Formula; Symmetry; Case; Functional; Remark; Result
Ge(111) with each topmost Ge atom capped by a single H; -; band of the antisymmetric deformation of CH3 bonded to Si (6 modes per cell) at the reacting site after the step Ge-H* + SiMe3(NMe2) → Ge-SiMe3* + HNMe2, 1.2 nm² surface cell; r2SCAN+rVV10; the product may have lower forms; "harmonic wavenumber of the band's lowest mode 1430 cm-1; harmonic wavenumber of the band's highest mode 1451 cm-1"
baddeleyite-type HfO₂; -; (F_O + La_Hf) complex, charge -2, on the O site with 3 Hf at 2.04 to 2.14 Å, atom: O with 2 Hf at 1.98 to 2.07 Å and 1 La at 2.23 Å, 2.2 Å from the defect; r2SCAN; -; "Bader charge of O (ground state) -1.29 e; change in the Bader charge of O (from the perfect crystal) 0.00 e"
monoclinic ZrO₂; -; (Cl_O + Ge_Zr) complex, charge 0, spin 1/2, on the O site with 3 Zr at a mean 2.09 Å, about C1 symmetry, nucleus: O with 3 Zr at 2.13 to 2.28 Å and 1 Ge at 2.16 Å, 2.16 Å from the atom with the most spin; PBEsol on HSE06 geometries; this charge is never the stable one; "isotropic ¹⁷O hyperfine coupling a -88.3 MHz; axial ¹⁷O hyperfine coupling b (A∥ = a + 2b) -14.0 MHz; quadrupole coupling eQVzz/h of ¹⁷O -2.23 MHz; net spin on the atom (in its Voronoi cell) 0.104 electrons"
4H-SiC; -; (Ti_Si + Nᵢ) complex, 4H polytype, charge 0, spin 1/2, on the quasi-cubic site of Si, about Cs symmetry, nucleus: C with 1 N at 1.34 Å, 2 Si at 1.85 Å and 1 Ti at 2.05 Å, 1.34 Å from the atom with the most spin; DD-PBE0 on HSE06 geometries; -; "isotropic ¹³C hyperfine coupling a -14.3 MHz; axial ¹³C hyperfine coupling b (A∥ = a + 2b) 16.1 MHz; net spin on the atom (in its Voronoi cell) 0.146 electrons"
lone Mg adatom at a square-microfaceted A step on Hf(0001); -; -; PBEsol; -; "distance to the nearest Hf atom (at the step's foot) 3.05 Å; magnitude of its Hirshfeld spin moment (at the step's foot) 0.00 μB"
O vacancy with added N near the interface of orthorhombic HfO₂(100) on amorphous SiO₂; -; in orthorhombic HfO₂, 0.3 Å from interface 1; HISS; "one site in one model; a metastable level in HSE06; the same calculation in HSE06 missed its lab check"; transition level above valence band of orthorhombic HfO2 (0/-1) 2.88 eV
rupture of the Si–N bond of Si(NHSiH₃)F₂-NHSiH₃ (a molecular model of silicon nitride) by the OH⁻ anion together with the N(CH₃)₄⁺ cation in water; -; 1 M pre-complexed etchant, +3 explicit H2O, associative route, alternative to the lowest route found; ωB97M-V/SMD//B3LYP-D4; "this method missed its lab check; the vibrations don't confirm a saddle; ωB97M-V's Si-N barriers are far below those from measured etch rates"; Gibbs energy barrier at 25 °C (largest rise from the reactants or any minimum reached first) 54.1 kJ/mol
amorphous In-Ga-Zn oxide (In:Ga:Zn = 1:3:2); -; "In atom (bonded to 5 O; 2.51 Å from the defect) at an O vacancy (charge +2; the missing O was bonded to 1 In and 2 Ga; nearest metals Ga at 2.4 Å, In at 2.5 Å, Ga at 2.5 Å, Zn at 2.9 Å and Zn at 3.3 Å)"; r2SCAN; "such values missed their lab check, which had only other elements; a learned potential made the glass"; "quadrupole coupling C_Q of ¹¹⁵In 265 MHz; field-gradient asymmetry η 0.58"
zircon (ZrSiO₄); -; (La_Zr + Hᵢ) complex, most stable geometry for each charge state; HSE06; not checked against measurements; "lowest principal value of the elastic dipole (positive if it expands the crystal) (charge 0) 22.9 eV; middle principal value of the elastic dipole (positive if it expands the crystal) (charge 0) 26.1 eV; highest principal value of the elastic dipole (positive if it expands the crystal) (charge 0) 30.5 eV"
HfZrO₄; #7; Sr_Hf, polar orthorhombic phase, Hf and Zr in alternate (001) planes, charge -1, spin 1/2, about C1 symmetry, nucleus: Hf with 7 O at 2.03 to 2.26 Å, 2.08 Å from the atom with the most spin; DD-PBE0 on HSE06 geometries; "this charge is never the stable one; the isotropic part lacks core polarization"; "isotropic ¹⁷⁷Hf hyperfine coupling a -24.4 MHz; axial ¹⁷⁷Hf hyperfine coupling b (A∥ = a + 2b) -0.79 MHz"
amorphous indium gallium zinc oxide with an atomic ratio of In:Ga:Zn = 1:2:1; -; "O atom (bonded to 2 Ga and 2 Zn; 3.10 Å from the defect) at an O vacancy (charge 0; the missing O was bonded to 1 In and 2 Ga; nearest metals Ga at 1.6 Å, In at 1.9 Å, Ga at 2.4 Å, Zn at 2.8 Å and In at 3.6 Å)"; r2SCAN; "not checked against measurements; a learned potential made the glass; with the core hole its sign may differ"; "initial-state O 1s binding-energy shift (relative to its element's mean in the defect-free film) -0.28 eV; initial-state O 1s binding-energy shift (relative to the same atom without the defect) -0.23 eV"
quartz (SiO₂); #154; (S_O + v_O) complex, q = +1, S = 1/2, approximately C1 symmetry; DD-PBE0 on HSE06 geometries; this charge is never the stable one; "net spin on all the O atoms 0.20 electrons; net spin on all the S atoms 0.10 electrons; net spin on all the Si atoms 0.70 electrons"
Be; #194; (0001)[11̄00] shear loading, all other σij = 0; r2SCAN; -; "distance between the Be-Be neighbours that the load stretches most (at 0% shear strain) 2.212 Å; distance between the Be-Be neighbours that the load stretches most (at 1.4% shear strain) 2.228 Å; distance between the Be-Be neighbours that the load stretches most (at 3.5% shear strain) 2.254 Å; distance between the Be-Be neighbours that the load stretches most (at 7% shear strain) 2.304 Å; distance between the Be-Be neighbours that the load stretches most (at 10.5% shear strain) 2.367 Å; distance between the Be-Be neighbours that the load stretches most (at 12.2% shear strain) 2.412 Å"
Ta₂C; #164; Sn diffusing by the vacancy mechanism, substitutional on the Ta site, paired with V_Ta; PBEsol on r2SCAN geometries; the same calculation in r2SCAN missed its lab check; activation energy of diffusion at a fixed vacancy concentration 3.06 eV
HCOOH* → HCO* + OH* on molybdenum(110) with a preadsorbed acac layer of 2.3 acac per nm²; -; 1.75 nm² cell, acac: acetylacetonate; RPBE//rev-vdW-DF2; "the layer rearranges into a higher form than its reference, and a lower one may exist; the layer rearranges into a lower form than its reference; the layer has a lower arrangement that the search missed"; reverse activation barrier from the separately adsorbed products 2.09 eV
Ga3AlP4; P-43m; interstitial Cr, an ordered alloy, in the growth that favours it most, with chemical potentials relative to the elements of -0.19 eV for Cr; r2SCAN with HSE06 band edges; "a lower state may be missing; not checked against measurements"; "formation energy with Fermi level at valence band top (charge +2) 0.81 eV; formation energy with Fermi level at valence band top (charge +1) 0.96 eV; formation energy with Fermi level at valence band top (charge 0) 3.18 eV; formation energy with Fermi level in mid gap 2.11 eV"
amorphous In-Zn-O with In:Zn = 2:1; -; O atom (neighbours Zn at 1.98 Å (which has 4 O), In at 2.11 Å (5 O), Zn at 2.14 Å (4 O), In at 2.19 Å (5 O)), non-defective cell, melt-quench realization 8, spectrum broadened by 1 eV, photon energies calibrated using the experimental ZnO peak; LAK with a full core hole on r2SCAN geometries; "not checked against measurements; a learned potential made the glass"; "peak cross-section of the O K-edge absorption (1st of 4 peaks) 0.96 Mb; peak cross-section of the O K-edge absorption (2nd of 4 peaks) 0.86 Mb; peak cross-section of the O K-edge absorption (3rd of 4 peaks) 0.60 Mb; peak cross-section of the O K-edge absorption (4th of 4 peaks) 0.31 Mb"
WC; #187; WC structure, under uniaxial tensile stress along [101̄1]; r2SCAN; -; "transverse strain (along [-12-10], at 13.8% tensile strain) -2.2 %; transverse strain (along [-12-10], at 15% tensile strain) -2.3 %"
a free-standing (111) film of 6 cation layers cut from polar orthorhombic (Pca21) Hf0.5Zr0.5O2; -; polar axis c, Hf and Zr in alternate planes, 1×2 cell, with 2 × (OH⁻ added on the positive face and H⁺ added on the negative face), doped with 2 La for Hf and 1 O vacancy per 91 Å² cell, dopants in the middle layers; LDA on r2SCAN+rVV10 geometries; "not checked against measurements; sensitive to the arrangement of H; its sign can depend on which middle layer the dopants took"; change on doping in the vacuum-level step (polarization's positive face minus polarization's negative face) 0.01 eV
RhCl* on P-precovered Rh(211), 3.7 P nm⁻²; -; supercell area of 1.07 nm²; rev-vdW-DF2; this method missed its lab check on clean surfaces; "formation energy (against Rh(s), HCl(g) and H2(g)) -0.80 eV; change in adsorption energy from the clean surface (positive if weaker) 0.37 eV"
second transition state of the Si-N bond-breaking wet-etch reaction between aqueous H₃PO₄ and Si(OH)₃-NHSiH₃ (SiN_x cluster model); -; "6 further explicit waters, etchant at 1 mol/L, associative path; at this point: Si-N breaks"; B3LYP-D4/C-PCM; -; "Si-N distance (bond to the leaving group) 2.552 Å; magnitude of the imaginary frequency 132 cm-1"
gaseous CH3; -; name: methyl radical; binary-encounter-Bethe (BEB) theory on G0W0 levels//ωB97X-D3(BJ); this method missed its lab check; peak total electron-impact ionization cross section 3.26 Å²
β-Si₃N₄; -; (C_Si + Ti_Si) complex, charge -1, spin 1/2, about Cs symmetry, nucleus: Si with 4 N at 1.73 to 1.74 Å, 4.74 Å from the atom with the most spin; HSE06; the isotropic part lacks core polarization; "isotropic ²⁹Si hyperfine coupling a -3.78 MHz; axial ²⁹Si hyperfine coupling b (A∥ = a + 2b) -0.35 MHz"
the reaction AlH3(N(CH3)3)* → AlH3* + N(CH3)3* on Al-terminated Al3Ti(110) precovered with 3.6 CH3CH(CH3)O per nm²; -; 1.4 nm² cell; harmonic transition-state theory on RPBE//rev-vdW-DF2; "the layer rearranges into a higher form than its reference, and a lower one may exist; the barrier may be far too high, as the top wasn't joined to the reactant; no saddle, as the path falls straight to the products; may be too fast, as any rise to the separated fragments isn't counted; the reactant is unbound in this method, so this means little"; "log10 of the forward rate constant in s⁻¹ (200 °C) 11.8; log10 of the forward rate constant in s⁻¹ (300 °C) 12.0; log10 of the forward rate constant in s⁻¹ (400 °C) 12.2"
single Hf adatom at a close-packed step on vicinal Ir(100); -; -; transition-state theory on RPBE with r2SCAN+rVV10's prefactor; the same calculation in r2SCAN+rVV10 missed its lab check on barriers; "rate per path of descending the step by a hop (25 °C) 1.4e-18 s⁻¹; rate per path of descending the step by a hop (100 °C) 1.6e-12 s⁻¹; rate per path of descending the step by a hop (250 °C) 1.3e-05 s⁻¹; rate per path of descending the step by a hop (400 °C) 0.090 s⁻¹"
orthorhombic-phase Hf₀.₅Zr₀.₅O₂ layer contacted on both sides by tungsten (001); -; "O atom (bonded to 1 Hf at 2.04 Å and 2 Zr at 2.15 to 2.16 Å; 3.3 Å from the defect's centre; 3.6 Å into the orthorhombic Hf0.5Zr0.5O2 from the electrode's outer plane that the polarization points towards) at an O vacancy (2.0 Å into the orthorhombic Hf0.5Zr0.5O2 from the electrode's outer plane that the polarization points towards) in a stack"; r2SCAN ΔSCF; "atoms' shifts narrowly missed their lab check; one small model of the interface"; core-level O 1s binding-energy shift (relative to the same atom without the defect) -0.43 eV
reactant complex of the gas-phase abstraction Ti(CH3CH(CH3)O)4 + H → Ti(CH3CH(CH2)O)(CH3CH(CH3)O)3 + H2; -; spin doublet; ωB97M-V//ωB97X-D3(BJ); not checked against measurements; enthalpy at 298 K relative to the separated reactants 2.6 kJ/mol
amorphous SiO2 on amorphous InGaZnO4; -; "added N atom (bonded to 1 H at 1.02 Å and 3 In at 2.14 to 2.18 Å; 1.2 Å into the amorphous InGaZnO4 from the interface) at an O vacancy with added NH (charge 0; 1.6 Å into the amorphous InGaZnO4 from the interface) in a stack"; HSE06; one small model of the interface; intrinsic-atomic-orbital (IAO) charge of N (ground state) -0.90 e
gaseous Mo(NtBu)Br2; -; name: dibromo(tert-butylimido)molybdenum; G0W0@ωB97X-D3(BJ)//ωB97X-D3(BJ); not checked against measurements; "binding energy of occupied level 1 (counted from the highest, with levels of like energy grouped) 8.2 eV; binding energy of occupied level 2 (counted from the highest, with levels of like energy grouped) 9.0 eV; binding energy of occupied level 3 (counted from the highest, with levels of like energy grouped) 9.9 eV; binding energy of occupied level 4 (counted from the highest, with levels of like energy grouped) 10.4 eV; binding energy of occupied level 5 (counted from the highest, with levels of like energy grouped) 10.6 eV; binding energy of occupied level 6 (counted from the highest, with levels of like energy grouped) 10.7 eV"
amorphous In-Ga-O with In:Ga = 2:1; -; "O atom (bonded to 4 In; 2.83 Å from the defect) at interstitial H (charge +1; as a hydroxyl; nearest metals In at 2.5 Å, In at 2.7 Å, Ga at 2.7 Å, In at 2.7 Å and In at 2.9 Å)"; LAK on r2SCAN geometries; "such values missed their lab check; a learned potential made the glass"; quadrupole coupling C_Q of ¹⁷O 3.87 MHz
single Re atom on freestanding 1H-WSe₂ monolayer with two adjacent Se vacancies in the top Se layer; -; saddle-point geometry for through-sheet diffusion; r2SCAN+rVV10; -; "height above the sheet's mid-plane 0.64 Å; Bader charge of Re -0.01 e; Hirshfeld moment of Re 0.79 μB; net spin moment 1 μB; shortest Re-Se distance 2.48 Å; shortest Re-W distance 2.48 Å"
amorphous In-Ga-Zn oxide (In:Ga:Zn = 2:3:1); -; "Ga atom (bonded to 4 O; 2.29 Å from the defect) at interstitial H (charge -1; as a hydroxyl; nearest metals Ga at 2.3 Å, Ga at 2.3 Å, Ga at 2.7 Å, In at 2.8 Å and In at 2.9 Å)"; HSE06 on r2SCAN geometries; "such values missed their lab check; a learned potential made the glass; metals trap two of the electrons, and in HSE06 such forms are almost never as stable as charge +1"; quadrupole coupling C_Q of ⁷¹Ga 18.8 MHz